r2SCAN run on CaY4Si3O13 [P63] finished: magnetization M = 0.00 μB per atom
r2SCAN run on TiMo₂B₂ [P4/mbm] finished: magnetization M = 0.00 μB per atom